First-principles data

* ZrSiSe (No. 129): r²SCAN mean interband ε2 from 800 to 2500 nm 22
* Ti2FeNi (No. 123): r²SCAN mean interband ε2 from 800 to 2500 nm 21